Simulation summary

Task: estimate the LAK on r2SCAN geometries result for a Zn atom (bonded to 4 O; to 5 O without the defect; 3.35 Å from the defect) at interstitial H (charge -1; as a hydroxyl; nearest metals Ga at 2.2 Å, Zn at 2.4 Å, In at 2.7 Å, Ga at 2.8 Å and Zn at 2.9 Å) in amorphous InGaZnO4 of low density (5.53 g/cm³) (remark: such values missed their lab check; a learned potential made the glass; metals trap two of the electrons, and in HSE06 such forms are almost never as stable as charge +1; includes a lasting rearrangement of the glass).
Answer: quadrupole coupling C_Q of ⁶⁷Zn 12.9 MHz

Q: What does HSE06-D3(BJ)//r2SCAN+rVV10 give for the reaction O-H* + O-MoOCl3* → (O)2MoOCl2* + HCl (later ligand exchange; following O-H* + MoOCl4 → O-MoOCl3* + HCl; the grafted Mo is bonded to one O and one OH of the surface) on amorphous SiO2 with 4.1 OH per nm² (1.45 nm² cell) (remark: not checked against measurements; one patch of a glass that a learned potential made)?
A: The reaction energy (to the separated products) is 0.59 eV, the reaction energy (to the adsorbed products, before desorption) is 0.31 eV and the desorption energy of the gaseous product is 0.27 eV.